First-principles data

compound & space group & system & method & remark & result \\
\hline
hafnium silicate (HfSiO$_4$) & #141 & point defect $\mathrm{v_{O}}$, charge +1, spin 1/2, about Cs symmetry, nucleus: Hf with 8 O at 2.09 to 2.27 Å, 3.65 Å from the atom with the most spin & PBEsol on HSE06 geometries & this charge is never the stable one; the isotropic part lacks core polarization & ¹⁷⁷Hf isotropic hyperfine parameter a$_{iso}$ 25.8 MHz; b(¹⁷⁷Hf) in A∥ = a + 2b 2.18 MHz \\
carbon (C) & #227 & ($\mathrm{H_{i}}$ + $\mathrm{v_{C}}$) complex, minimum-energy configuration at every charge state & HSE06 & - & thermodynamic transition level ε(+1/0) relative to the valence band maximum at a hydrostatic volumetric strain of -1.5% 0.565 eV; thermodynamic transition level ε(+1/0) relative to the valence band maximum at a hydrostatic volumetric strain of +1.5% 0.548 eV; defect level (+1/0) above E$_v$ with -2% biaxial strain in the (001) plane, in the energetically preferred orientation 0.399 eV; defect level (+1/0) above E$_v$ with +2% biaxial strain in the (001) plane, in the energetically preferred orientation 0.233 eV; Fermi level above E$_V$ at which the stable charge state changes between +1 and 0, for the lowest-energy defect orientation at -1% strain under uniaxial stress along [110] 0.524 eV; Fermi level above E$_V$ at which the stable charge state changes between +1 and 0, for the lowest-energy defect orientation at +1% strain under uniaxial stress along [110] 0.509 eV \\
the Σ11 (113)[1-10] symmetric tilt grain boundary in fcc Ag & - & - & PBEsol & not checked against measurements & work of separation 2.14 J/m^2 \\
gas-phase dissociation Si(iBu)Cl3 → SiCl3 + iBu & - & - & r2SCAN-D4//ωB97X-D3(BJ) & not checked against measurements & energy required to break the bond at T = 0 K 3.52 eV \\
clean Cu(111) & - & N atom (in C2H6N; bonded to 2 C, and to 2 Cu of the surface) of the adsorbed product of the step SiMe3* → SiMe2* + Me* (earlier: SiMe3(NMe2) dissociates at its bond to NMe2), surface coverage 1.14 nm⁻² & RPBE ΔSCF on r2SCAN+rVV10 geometries & not checked against measurements; the product may have lower forms & N 1s core-level shift vs. N bound to 2 C and Si in gas-phase DMATMS after adding the work function of the adsorbate-free surface -1.33 eV \\
amorphous Si3N4 with 4.3 NH2 and 4.3 NH per nm² & - & reaction [C4H10O3Si]H* + MoO2Cl2 → [C4H10O3Si]MoO2Cl* + HCl at a full inhibitor layer of butyltrihydroxysilane (bound by Si(nBu)(OH)3 + NH2* → SiC4H11O3* + NH3; 3.4 per nm²), 1.16 nm² cell & ωB97M-V//r2SCAN+rVV10 & not checked against measurements; its edge-sharing tetrahedra may be unusually reactive; one patch of a glass that a learned potential made; the separated products may be too high; the slab has a lower form & ΔE$_{rxn}$ (separated reactants → separated products) -0.05 eV \\
a 2-atom W cluster on Si(100)-(2×1), with one OH and one H on each dimer, and every OH on the same side of the row & - & lowest form found, including any reaction with the surface & HSE06+D3(BJ)//r2SCAN+rVV10 & the same calculation in r2SCAN+rVV10 missed its lab check; an atom lies within the surface; it reacts with the surface, and a lower structure may well be missing & E$_b$/n relative to isolated adatoms (positive = attractive) 0.67 eV; average binding energy per atom of the supported cluster, free-atom reference (positive = bound) 4.84 eV \\
a-In–Ga–Zn–O with cation ratio In:Ga:Zn = 3:1:1 & - & O atom (bonded to 1 In, 1 Ga and 2 Zn; 2.86 Å from the defect) at an O vacancy holding two H (charge +2; as one H on metal and a hydroxyl; the missing O was bonded to 3 In and 1 Ga; nearest metals Ga at 1.7 Å, In at 2.3 Å, In at 2.6 Å, In at 2.9 Å and In at 3.3 Å) & HSE06 on r2SCAN geometries & such values missed their lab check; a learned potential made the glass & C_Q (e²qQ/h) of ¹⁷O -2.50 MHz \\